* Zr8C3ON3 in R-3m: r2SCAN orbital-resolved DOS at EF for Zr 4d (eV⁻¹ per Zr atom) 0.72, orbital-resolved DOS at EF for C 2p (eV⁻¹ per C atom) 0.14, orbital-resolved DOS at EF for O 2p (eV⁻¹ per O atom) 0.12, orbital-resolved DOS at EF for N 2p (eV⁻¹ per N atom) 0.18
* Zn3Cu2Y in P6/mmm: r2SCAN orbital-resolved DOS at EF for Y 4d (eV⁻¹ per Y atom) 1.11, orbital-resolved DOS at EF for Cu 3d (eV⁻¹ per Cu atom) 0.095, orbital-resolved DOS at EF for Zn 3d (eV⁻¹ per Zn atom) 0.010
* PtMgP in Pmc21: r2SCAN orbital-resolved DOS at EF for Pt 5d (eV⁻¹ per Pt atom) 0.12, orbital-resolved DOS at EF for P 3p (eV⁻¹ per P atom) 0.22
* RhDyGe2 in Immm: r2SCAN orbital-resolved DOS at EF for Dy 5d (eV⁻¹ per Dy atom) 0.32, orbital-resolved DOS at EF for Rh 4d (eV⁻¹ per Rh atom) 0.26, orbital-resolved DOS at EF for Ge 4s (eV⁻¹ per Ge atom) 0.021, orbital-resolved DOS at EF for Ge 4p (eV⁻¹ per Ge atom) 0.16
* Sn3InAu4 in P2/c: r2SCAN orbital-resolved DOS at EF for Au 5d (eV⁻¹ per Au atom) 0.084, orbital-resolved DOS at EF for In 5s (eV⁻¹ per In atom) 0.13, orbital-resolved DOS at EF for In 5p (eV⁻¹ per In atom) 0.43, orbital-resolved DOS at EF for Sn 5s (eV⁻¹ per Sn atom) 0.072, orbital-resolved DOS at EF for Sn 5p (eV⁻¹ per Sn atom) 0.59
* SnPdSe in P213: r2SCAN orbital-resolved DOS at EF for Pd 4d (eV⁻¹ per Pd atom) 0.074, orbital-resolved DOS at EF for Sn 5s (eV⁻¹ per Sn atom) 0.023, orbital-resolved DOS at EF for Sn 5p (eV⁻¹ per Sn atom) 0.083, orbital-resolved DOS at EF for Se 4p (eV⁻¹ per Se atom) 0.15
* Ir5NiS8 in F-43m: r2SCAN orbital-resolved DOS at EF for Ni 3d (eV⁻¹ per Ni atom) 0.80, orbital-resolved DOS at EF for Ir 5d (eV⁻¹ per Ir atom) 0.72, orbital-resolved DOS at EF for S 3p (eV⁻¹ per S atom) 0.32
* RhOsGdSi2 in I-4m2: r2SCAN orbital-resolved DOS at EF for Gd 5d (eV⁻¹ per Gd atom) 0.46, orbital-resolved DOS at EF for Gd 4f (eV⁻¹ per Gd atom) 0.038, orbital-resolved DOS at EF for Os 5d (eV⁻¹ per Os atom) 0.35, orbital-resolved DOS at EF for Rh 4d (eV⁻¹ per Rh atom) 0.20, orbital-resolved DOS at EF for Si 3p (eV⁻¹ per Si atom) 0.13
* Zn2Pd9Sb in P4/mmm: r2SCAN orbital-resolved DOS at EF for Pd 4d (eV⁻¹ per Pd atom) 0.89, orbital-resolved DOS at EF for Zn 3d (eV⁻¹ per Zn atom) 0.014, orbital-resolved DOS at EF for Sb 5s (eV⁻¹ per Sb atom) 0.091, orbital-resolved DOS at EF for Sb 5p (eV⁻¹ per Sb atom) 0.31
* Bi2Ti7 in P-62m: r2SCAN orbital-resolved DOS at EF for Ti 3d (eV⁻¹ per Ti atom) 0.90, orbital-resolved DOS at EF for Bi 6s (eV⁻¹ per Bi atom) 0.003, orbital-resolved DOS at EF for Bi 6p (eV⁻¹ per Bi atom) 0.073
* Zn8IrRh2 in Immm: r2SCAN orbital-resolved DOS at EF for Rh 4d (eV⁻¹ per Rh atom) 0.34, orbital-resolved DOS at EF for Ir 5d (eV⁻¹ per Ir atom) 0.31, orbital-resolved DOS at EF for Zn 3d (eV⁻¹ per Zn atom) 0.007
* PtNbTa6 in Amm2: r2SCAN orbital-resolved DOS at EF for Ta 5d (eV⁻¹ per Ta atom) 0.78, orbital-resolved DOS at EF for Nb 4d (eV⁻¹ per Nb atom) 0.69, orbital-resolved DOS at EF for Pt 5d (eV⁻¹ per Pt atom) 0.25
* ScMg4Au5 in P4/mmm: r2SCAN orbital-resolved DOS at EF for Sc 3d (eV⁻¹ per Sc atom) 0.81, orbital-resolved DOS at EF for Au 5d (eV⁻¹ per Au atom) 0.056
* Hf2TiRh3 in Immm: r2SCAN orbital-resolved DOS at EF for Hf 5d (eV⁻¹ per Hf atom) 0.48, orbital-resolved DOS at EF for Ti 3d (eV⁻¹ per Ti atom) 0.58, orbital-resolved DOS at EF for Rh 4d (eV⁻¹ per Rh atom) 0.18
* SnRh2Ca8 in C2/m: r2SCAN orbital-resolved DOS at EF for Ca 3d (eV⁻¹ per Ca atom) 0.42, orbital-resolved DOS at EF for Rh 4d (eV⁻¹ per Rh atom) 0.21, orbital-resolved DOS at EF for Sn 5s (eV⁻¹ per Sn atom) 0.017, orbital-resolved DOS at EF for Sn 5p (eV⁻¹ per Sn atom) 0.50
* VPd5Pt6 in Cmmm: r2SCAN orbital-resolved DOS at EF for V 3d (eV⁻¹ per V atom) 0.77, orbital-resolved DOS at EF for Pd 4d (eV⁻¹ per Pd atom) 1.10, orbital-resolved DOS at EF for Pt 5d (eV⁻¹ per Pt atom) 1.06